* Ti5NbSn2 [I4/mmm]: r2SCAN meta-GGA electrons per atom (filled shells, Ti 3d) 2.9, band centre from the Fermi level (filled shells, Ti 3d) -1.21 eV, electrons per atom (filled shells, Nb 4d) 4.5, band centre from the Fermi level (filled shells, Nb 4d) -1.34 eV, electrons per atom (filled shells, Sn 5s) 1.4, band centre from the Fermi level (filled shells, Sn 5s) -8.02 eV
* U₂RhC₂ [I4/mmm]: r2SCAN meta-GGA plasma frequency 2.69 eV, rms Fermi velocity 2.46 ×10⁵ m/s, resistivity times mean free path 20.0 ×10⁻¹⁶ Ω m², lowest plasma frequency 1.72 eV, highest plasma frequency 3.06 eV, resistivity times mean free path along best axis 17.0 ×10⁻¹⁶ Ω m²
* Cs₂PbNiBr₆ [Fm-3m]: r2SCAN+U+rVV10 energy above hull 34 meV/atom, density 5.02 g/cm³, formation energy with spin-orbit coupling -1.317 eV/atom
* Co₄Ni [I4/m]: r2SCAN meta-GGA states at the Fermi level per eV per atom of its element (Co 3d) 0.81, states at the Fermi level per eV per atom of its element (Ni 3d) 0.79
* AgAu₅ [P4/mmm]: r2SCAN meta-GGA permittivity at 633 nm (ε1) -12, permittivity at 633 nm (ε2) 1.4
* Ba₂RhCuZn₆ [Fm-3m]: r2SCAN meta-GGA plasma frequency 2.32 eV, rms Fermi velocity 3.83 ×10⁵ m/s, resistivity times mean free path 40.4 ×10⁻¹⁶ Ω m²
* Hg2BrF3 [C2/m]: r2SCAN+rVV10 formation energy -1.37 eV/atom
* CoRuAlGe [F-43m]: r2SCAN meta-GGA plasma frequency 4.06 eV, rms Fermi velocity 5.29 ×10⁵ m/s, resistivity times mean free path 18.4 ×10⁻¹⁶ Ω m²